First-principles data

Within r2SCAN, cubic Ta in Im-3m (under uniaxial tension along [221], all other stress components relaxed) (remark: past the first instability in r2SCAN) is found to have a lowest phonon frequency (over a small supercell's wavevectors without the translations, negative if imaginary, at 22.5% tensile strain) of -0.55 THz, a lowest phonon frequency (over a small supercell's wavevectors without the translations, negative if imaginary, at 25% tensile strain) of -1.03 THz and a lowest phonon frequency (over a small supercell's wavevectors without the translations, negative if imaginary, at 27.5% tensile strain) of -1.30 THz.

Within PBEsol, a B_i center in rock-salt TiN (minimum-energy geometry along the jump path) (remark: a rival form or path lies close; not checked against measurements) is found to have a lowest principal value of the elastic dipole (positive if it expands the crystal) of 11.4 eV, a middle principal value of the elastic dipole (positive if it expands the crystal) of 11.4 eV and a highest principal value of the elastic dipole (positive if it expands the crystal) of 24.6 eV.

Within harmonic transition-state theory on rev-vdW-DF2, the reaction Cu(hfac)2* + O* → Cu(CF3C(O)CC(CF3)O)(hfac)* + OH* on Cu(111) (hfac: hexafluoroacetylacetonate) (remark: this method missed its lab check on barriers) is found to have a log10 of the forward rate constant in s⁻¹ (200 °C, per site at unit coverages) of 6.2, a log10 of the forward rate constant in s⁻¹ (300 °C, per site at unit coverages) of 7.3, a log10 of the forward rate constant in s⁻¹ (400 °C, per site at unit coverages) of 8.2 and a log10 of the backward rate constant in s⁻¹ (300 °C, per site at unit coverages) of 5.4.

solid C2H4Cl6Ge2 (SMILES [Cl][Ge]([Cl])([Cl])[CH2][CH2][Ge]([Cl])([Cl])[Cl]) (hypothetical molecular crystal built by substitution into the Si analogue's structure, P21/c, 2 f.u. per primitive cell) was studied in r²SCAN-D4//rev-vdW-DF2 (remark: the same calculation in rev-vdW-DF2 missed its lab check on differences between like compounds; melting and decomposition are ignored), where its log10 of the vapor pressure in Pa (0 °C) equals 1.0, its log10 of the vapor pressure in Pa (25 °C) equals 2.2, its log10 of the vapor pressure in Pa (50 °C) equals 3.3, its log10 of the vapor pressure in Pa (100 °C) equals 4.9 and its sublimation temperature at a vapor pressure of 1 Torr equals 296 K.

Within B3LYP-D4/C-PCM, the first transition state in the aqueous cleavage of the Si-O bond of Si(OH)3-OB(OH)2 (a cluster model of borosilicate glass) by H3PO4 (3 further explicit waters, etchant at 1 mol/L, associative path; at this point: Si-O forms) is found to have a Si-O distance (bond to the leaving group) of 1.671 Å, a magnitude of the imaginary frequency of 146 cm-1, a Si-O distance (forming bond) of 2.275 Å and an angle between the forming bond and the bond to the leaving group of 178 degrees.

Hf0.5Zr0.5O2 in the tetragonal P42/nmc structure with Sr replacing 3.12% of the cations, charge-balanced by vacancies on 1.56% of the O sites (epitaxially strained to the (001) plane of the polar phase at 0% biaxial strain, in its own lowest-energy orientation, single Zr16Hf15SrO63 SQS) was studied in r²SCAN+rVV10 (remark: not checked against measurements; the tetragonal cell is distorted, and is tetragonal only on average), where its shortest edge of the pseudocubic cell equals 5.046 Å, its middle edge of the pseudocubic cell equals 5.097 Å and its longest edge of the pseudocubic cell equals 5.262 Å.

Within r²SCAN+rVV10, polar orthorhombic (Pca21) Hf0.5Zr0.5O2 with Ga on 6.25% of the cation sites, Sc on 6.25% of the cation sites and compensating vacancies on 3.12% of the O sites (stress-free, one quasi-random Hf14Zr14Ga2Sc2O62 cell) (remark: a more distorted form of the stress-free polar phase is lower) is found to have a volume per cation site of 33.41 Å³ and a mean polar displacement of the anions from their fluorite sites of 0.245 Å.

the reaction H2* + I* → HI* + H* on Si-terminated tetragonal MoSi2(112) was studied in rev-vdW-DF2, where its H-H distance in the transition state (breaking bond) equals 1.10 Å, its H-I distance in the transition state (forming bond) equals 1.83 Å, its magnitude of the transition state's imaginary frequency (rigid slab) equals 185 cm-1, its net Bader charge on the adsorbate in the transition state equals -0.53 e and its zero-point correction to the forward barrier equals -0.02 eV.

Shear displacement of 1/6[11-2] across the (111) slip plane in cubic GaN in F-43m (glide-set plane) was studied in LDA on r²SCAN geometries (remark: not checked against measurements), where its unstable stacking fault energy (relaxed only along the normal) equals 1895 mJ/m² and its fault energy after the whole slip (relaxed only along the normal) equals -44.5 mJ/m².

Within r²SCAN ΔSCF on HSE06 geometries, an O atom (bonded to 1 Si at 1.58 Å and 1 In at 1.98 Å with an angle of 153°; 2.7 Å from the defect's centre; 1.2 Å into the amorphous SiO2 from the interface) at an O vacancy (charge 0; 1.3 Å into the amorphous InGaZnO4 from the interface) in a stack of amorphous SiO2 on amorphous InGaZnO4 (remark: atoms' shifts narrowly missed their lab check; one small model of the interface; includes a wider rearrangement of the stack) is found to have a core-level O 1s binding-energy shift (relative to the same atom without the defect) of 0.31 eV.

the protolytic elimination of HCl from SiCl(CH3)3 + CH3OH to form Si(CH3)3(OCH3) in the gas phase was studied in ωB97M-V//ωB97X-D3(BJ) (remark: this method missed its lab check on activation energies), where its activation enthalpy at 298 K (from separated reactants, singlet path) equals 89.9 kJ/mol.

An Ag_Si center in 4H-SiC (4H, Si(h) site, neutral charge state, 3 unpaired electrons, directionally averaged) was studied in PBEsol (partly with r²SCAN force constants) + T-matrix and Boltzmann transport (remark: the same calculation in r2SCAN missed its lab check; leaves out scattering by the defect's spin or reorientation; from a small supercell, whose images affect the defect strongly), where its threshold defect concentration (lowering the lattice thermal conductivity at 300 K by 10%) equals 1.2e+18 cm⁻³ and its threshold defect concentration (lowering the lattice thermal conductivity at 300 K by 50%) equals 4e+19 cm⁻³.

Within PBEsol ΔSCF on r²SCAN+rVV10 geometries, a Cl atom (bonded to 3 Ru of the surface) of reacted AlMeCl2 (split into CH3AlCl (on Ru) and Cl (on Ru)) on bare Ru(0001) (coverage 0.99 per nm²) (remark: not checked against measurements; other products may be lower) is found to have a core-level Cl 2p3/2 binding-energy shift (relative to Cl bonded to Al in gaseous AlMeCl2, after adding the adsorbate-free surface's work function) of -1.77 eV.

An As_W center in monoclinic WO3 in P2_1/c was studied in r2SCAN (remark: this charge state isn't settled), where its Bader charge of the As atom (defect charge +3) equals 2.97 e, its Bader charge of the As atom (defect charge +2) equals 2.91 e and its Bader charge of the As atom (defect charge -1) equals 2.98 e.

An O atom (bonded to 2 Si at 1.66 to 1.68 Å and 1 Hf at 2.71 Å; 2.3 Å into the amorphous SiO2 from the SiO2/HfO2 interface nearest the channel's upper face) in a stack of HfO2 on (001) Si with a nitrided SiO2 IL was studied in HSE06 (remark: one small model of the interface), where its intrinsic-atomic-orbital (IAO) charge of O (ground state) equals -0.90 e.

Within HISS, oxygen vacancy in amorphous In–Ga–Zn–O (In:Ga:Zn = 1:3:6) (N = 154 atoms, sample 2) (remark: a learned potential made the glass; not checked against measurements; corrected for the glass's own relaxation) is found to have a long-range migration barrier from the deepest site (charge +2) of 2.28 eV.

Within PBEsol, an anatase cell of 8 TiO2 units in which aluminum replaces 2 of the titanium atoms and chlorine replaces 2 of the oxygen atoms (lowest-energy config. found, stress = 0, SG P-1) (remark: not checked against measurements) is found to have a lowest zone-center optical phonon (24-atom cell, no LO-TO splitting) of 35 cm-1 and a highest zone-center optical phonon (24-atom cell, no LO-TO splitting) of 866 cm-1.

Within r²SCAN+rVV10, a Se atom (in HSe; bonded to H, and to Al of the surface) of reacted H2Se (split into HSe (on Al) and H (on O)) on Al2O3(0001) (α phase, clean surface) (θ = 0.73 nm⁻²) (remark: other products may be lower) is found to have a bond length Se-H of 1.47 Å, a bond length Se-Al (to the surface) of 2.35 Å and a height above the adsorbate-free surface's top heavy atom of 2.9 Å.

Within r²SCAN+rVV10, one Hf adatom on free-standing monolayer 1H-MoS2 with a 21.8° pentagon/heptagon tilt grain boundary (Mo-Mo bonded) (as adsorbed) (remark: this method missed its lab check) is found to have a distance from the sheet's mid-plane of 1.92 Å.

Within r²SCAN with spin–orbit coupling, C15 Ni2La in Fd-3m (r2SCAN lattice parameters and atomic positions) is found to have a ballistic conductance per area (across the (001) plane) of 0.420 ×10¹⁵ S/m², a ballistic conductance per area (across the (110) plane) of 0.475 ×10¹⁵ S/m² and a ballistic conductance per area (across the (111) plane) of 0.495 ×10¹⁵ S/m².

Within ωB97M-V//r²SCAN+rVV10, the reaction [C2H3O2]* + HfCl4 → Cl* + [C2H3O2]HfCl3* at a full inhibitor layer of acetic acid (bound by AcOH + OH* → C2H3O2* + H2O; 4.1 per nm²) on native oxide of molybdenum, modeled as amorphous MoO3 with 4.1 OH per nm² (slab cell with a surface area of 1.46 nm²) (remark: not checked against measurements; a lower path may exist; a structure isn't fully relaxed; from a constrained structure, not a true saddle; one patch of a glass that a learned potential made; other bonds change too; the reference layer relaxed to a lower form) is found to have a transition-state energy (relative to the separated reactants) of -0.48 eV and an activation barrier (from the adsorbed state) of 0.82 eV.

Within LDA, layered hexagonal (held flat) AlN with In on 16.7% of the cation sites, with the dopants filling adjacent basal planes in turn (stress-free, Al40In8N48 cell) (remark: not checked against measurements) is found to have an energy relative to the wurtzite phase of 292.7 meV per formula unit.

An ordered monolayer of the thiol C4H10S (R-SH → RS* + ½ H2, R = butyl) on bare (111)-oriented gold surface (4.58 molecules per square nanometre, with 1 in the computational cell) was studied in optB88-vdW on rev-vdW-DF2 geometries (remark: not checked against measurements; without the metal adatoms that real thiolates bind; without the herringbone reconstruction), where its reaction energy per molecule (from the uncoated surface and the gas, negative if favourable) equals -0.93 eV.

A Zn atom (neighbours O at 1.90, 1.90, 2.00 and 2.05 Å; nearest metal Zn at 2.54 Å; 3.83 Å from the defect) at interstitial H (charge 0; as H on metal; nearest metals Zn at 2.2 Å, In at 2.5 Å, In at 2.6 Å, In at 2.9 Å and Zn at 3.0 Å) in amorphous InZnO_x (In/Zn = 1/2) was studied in HSE06 on r²SCAN geometries (remark: a learned potential made the glass; the structure isn't a minimum in HSE06; this form is never the stable one in HSE06), where its net s spin on the atom (in its PAW sphere) equals 0.002 electrons, its net p spin on the atom (in its PAW sphere) equals 0.003 electrons and its net d spin on the atom (in its PAW sphere) equals 0.002 electrons.

the aqueous half-reaction [Ru(NH3)3(H2O)3]³⁺ + e⁻ ⇌ [Ru(NH3)3(H2O)3]²⁺ was studied in ωB97M-V/SMD//B3LYP-D4 with no outer waters and a literature proton hydration energy (remark: this method missed its lab check; the method's mean absolute error on like measurements is 0.49 V), where its standard reduction potential vs SHE equals 0.74 V.

Within rev-vdW-DF2, the reaction Rh(C2H4)2(Cp)* → Rh(C2H4)2* + (Cp)* on Rh(111) (remark: this method puts whole depositions too far uphill) is found to have a reaction energy (each species adsorbed separately) of -1.89 eV.

the Σ13 (320)[001] symmetric tilt grain boundary in rock-salt ZrN was studied in r2SCAN, where its shortest N-N distance equals 2.86 Å, its shortest N-Zr distance equals 2.13 Å and its shortest Zr-Zr distance equals 2.91 Å.

The reaction [CHO2]* + MoCl5 → Cl* + [CHO2]MoCl4 at a full inhibitor layer of HCOOH (bound by HCOOH + OH* → CHO2* + H2O; 4.1 per nm²), less one molecule per cell, on amorphous SiO2 with 4.1 OH per nm² (1.45 nm² cell) was studied in r²SCAN+rVV10 (remark: an unconfirmed saddle; one patch of a glass that a learned potential made; the slab has a lower form), where its reacting Mo-O distance at the transition state equals 2.57 Å, its reacting Cl-Si distance at the transition state equals 2.19 Å, its reacting Mo-Cl distance at the transition state equals 3.09 Å and its reacting O-Si distance at the transition state equals 1.88 Å.

Within PBEsol on r²SCAN geometries, the (111) generalized stacking fault at the midpoint of the 1/6[11-2] shear in an fcc Al0.917Cu0.083 random solid solution (segregation-free) (remark: not checked against measurements) is found to have a generalized stacking fault energy of 163 mJ/m².

The reaction Ru(cymene)(chd) → C16H21Ru* + H* (by C-H scission; Ru(cymene)(chd) = (1,3-cyclohexadiene)(p-cymene)ruthenium) on Cu2O(100) with 5.6 bridging OH per nm² (a model of copper's native oxide) (1.43 nm² cell) was studied in optB88-vdW//r²SCAN+rVV10 (remark: r2SCAN+rVV10 missed its lab check on barriers; a lower path may exist; crowded by its periodic images), where its activation barrier (from the adsorbed state) equals 1.61 eV.

Within transition-state theory on ωB97M-V//r²SCAN+rVV10, MoCl5 adsorbed on a full inhibitor layer of bis(dimethylamino)dimethylsilane (bound by SiMe2(NMe2)2 + H* → SiC4H12N* + C2H7N; 2.3 per nm²), less one molecule per cell, on monoclinic ZrO2(-111), hydroxylated (4.5 bridging OH per nm²) (slab cell with a surface area of 1.33 nm²) (remark: not checked against measurements; with estimated vibrations) is found to have a Arrhenius activation energy of molecular desorption (400 °C) of 3.82 eV, a log10 of the rate constant of molecular desorption in s⁻¹ (250 °C) of -19.1, a log10 of the rate constant of molecular desorption in s⁻¹ (400 °C) of -10.8 and a log10 of the rate constant of molecular desorption in s⁻¹ (550 °C) of -5.6.

Within B3LYP-D4/C-PCM, the second transition state in the aqueous cleavage of the Si-O bond of Si(OCH3)2(CH2CH2CH3)-OCH3 by acid hydrolysis with H3O⁺ (3 further explicit waters, etchant at 1 mol/L, associative path; at this point: Si-O breaks and H transfer) is found to have a Si-O distance (bond to the leaving group) of 2.221 Å and a magnitude of the imaginary frequency of 40 cm-1.